With DFT-PBEsol, we obtain for a sheet of SnS (+1.6% uniaxial strain along a shortest lattice vector) (remark: without LO-TO splitting) a highest zone-center phonon frequency of 299 cm⁻¹.